Calculated properties

gaseous ZnEt(tBu), name: (tert-butyl)(ethyl)zinc / ωB97X-D3(BJ) / center-to-ligand d_min(Zn–C): 1.956 Å / center-to-ligand d_max(Zn–C): 1.972 Å / angle between two Zn–C bonds: 180 degrees
ScSi (Cmcm), interstitial C / r2SCAN meta-GGA / defect relaxation volume (192-site supercell): 4.9 Å^3 / nearest defect atom–Si distance: 2.02 Å / net atomic charge of the C defect atom from Bader analysis: -2.25 e
gaseous FeCp(CO)2, name: dicarbonyl(cyclopentadienyl)iron / binary-encounter-Bethe (BEB) theory on Hartree-Fock orbitals with an ωB97M-V threshold (remark: not checked against measurements; Hartree-Fock's electronic state may differ from DFT's) / total cross section for ionization by electron impact at 8 eV: 0.0576 Å² / total cross section for ionization by electron impact at 10 eV: 0.377 Å² / total cross section for ionization by electron impact at 12 eV: 1.08 Å² / total cross section for ionization by electron impact at 15 eV: 2.13 Å² / total cross section for ionization by electron impact at 20 eV: 4.98 Å² / total cross section for ionization by electron impact at 30 eV: 10.4 Å²
gas-phase dissociative electron attachment e⁻ + InMe(OH)2 → InMe(OH)⁻ + OH / PBE0-D3(BJ)//ωB97X-D3(BJ) (remark: not checked against measurements) / 0 K thermochemical threshold energy: 2.03 eV
wurtzite Al0.75Sc0.25N with Y on 16.7% of the cation sites, (0001) film at +3% biaxial strain, one quasi-random Al28Sc12Y8N48 cell / r2SCAN+rVV10 (remark: this method missed its lab check) / kt2 (electromechanical coupling): 33.3 %
non-crystalline HfF4, reaction Hf(C2H5)2* + F* + C2H6(g) → Hf(C2H5)3* + HF(g) at a top Hf atom (originally bonded to 6 F), A = 1.39 nm² per surface cell / HSE06-D3(BJ)//r2SCAN+rVV10 (remark: not checked against measurements; one site of one small amorphous model) / ΔE of ligand uptake: 2.91 eV
electron-impact dissociative attachment of CoCl2Br gas forming CoCl2 and Br⁻ / B2GP-PLYP-D3(BJ)//ωB97X-D3(BJ) (remark: not checked against measurements) / 0 K thermochemical threshold energy: -2.08 eV
Si(100)-(2×1), with one OH and one H on each dimer, and every OH on the same side of the row versus amorphous HfO2 with 6.7 OH per nm², initial uptake of MoO2Cl2 after the inhibitor (dimethylamino)trimethylsilane (100 Pa; a layer with a one-molecule gap in each cell wherever it stays), precursor at 10 Pa / transition-state theory on rev-vdW-DF2//r2SCAN+rVV10 (no better than guessing on published processes) (remark: this method missed its lab check on sticking probabilities; first steps on ideal surfaces, not a film's selectivity; one patch of a glass that a learned potential made; this approach missed its lab check on selectivity; uptake on hydroxylated Si is rough) / log10 of the uptake rate on hydroxylated Si over that on HfO2 (250 °C): -6.0
α-quartz SiO2 (P3221), interstitial H next to interstitial H, charge -1, spin 1/2, about C2 symmetry, nucleus: Si with 2 H at 1.63 Å and 4 O at 1.68 to 1.73 Å, 1.63 Å from the atom with the most spin / HSE06 hybrid DFT (remark: this charge is never the stable one; the isotropic part lacks core polarization) / weakest principal silicon-29 hyperfine coupling: 35.6 MHz / ²⁹Si A-tensor principal component of second-largest magnitude: 71.2 MHz / silicon-29 hyperfine interaction along the principal axis of strongest coupling: 75.7 MHz
a-InGaZnO4 cooled at a rate of 3 × 10¹² K/s, Zn atom (bonded to 5 O; 3.22 Å from the defect) at an O vacancy (charge +2; the missing O was bonded to 1 In, 1 Ga and 1 Zn; nearest metals Ga at 2.2 Å, In at 2.3 Å, Zn at 2.3 Å, Zn at 2.7 Å and Zn at 3.2 Å) / LAK on r2SCAN geometries (remark: such values missed their lab check; a learned potential made the glass) / C_Q(⁶⁷Zn): -11.4 MHz
gas-phase formation of SiBr3OCHO and HBr from SiBr4 and HCOOH by protonolysis / ωB97X-D3(BJ) / ΔSr(T = 298 K, P = 1 bar): -4.6 J/(mol K) / ZPE correction to ΔH_rxn: -11.6 kJ/mol
amorphous In-Ga-Zn-O (In:Ga:Zn = 1:1:2), Zn atom (bonded to 4 O; 1.79 Å from the defect) at an O vacancy (charge +2; the missing O was bonded to 1 In, 1 Ga and 2 Zn; nearest metals Zn at 1.8 Å, In at 2.3 Å, Zn at 2.5 Å, Zn at 3.0 Å and Ga at 3.1 Å) / r2SCAN meta-GGA (remark: such values missed their lab check; a learned potential made the glass; includes a lasting rearrangement of the glass) / C_Q(⁶⁷Zn): 36.0 MHz / quadrupole asymmetry parameter η: 0.63
non-crystalline Si4O5N2, one CO2 molecule, in the ring of 6 Si, 3 N and 3 O forming one cell's limiting constriction, whose centre lies 1.77 Å from the nearest atom of the undistorted network, shortest contact 2.40 Å for C···O / r2SCAN on r2SCAN+rVV10 geometries (remark: not checked against measurements; a learned potential made the glass; for the intact gas, which may also react with the glass) / permeation barrier (highest point on the lowest-barrier path through the glass, relative to the free gas): 1.71 eV / migration barrier from the lowest-energy site to the highest saddle point on the most favorable path through the glass: 1.86 eV
the gas-phase dissociative electron attachment e⁻ + AlH(OSiH3) → AlH + SiH3O⁻ / CCSD(T)//ωB97X-D3(BJ) (remark: not checked against measurements) / 0 K thermochemical threshold energy: 1.08 eV
ferroelectric o-phase (Pca21) Hf0.5Zr0.5O2 (001) layer between two grounded W (110) contacts, 8 cation planes thick, ordered alloy, bcc W strained to fit the film, abrupt single-domain model, polarization counted from cubic fluorite, with 1/2 O removed for each outermost cation at its top interface, polarized toward the top interface / r2SCAN+rVV10 (remark: not checked against measurements) / out-of-plane internal field E_int in the film (positive if parallel to the polarization): -2.6 MV/cm
HCl adsorbed on fluorinated β-Ga2O3(010) with 2.9 terminal and 8.7 bridging F per nm², associative (non-dissociative) adsorption at 0.73 nm⁻² / r2SCAN+rVV10 (remark: partly dissociated, with a bond stretched by over 18%; the surface is metastable, as it has a lower form) / Bader charge on the adsorbate (net, positive for electron loss): 0.10 e / adsorbate-induced shift of the vacuum level: -0.19 eV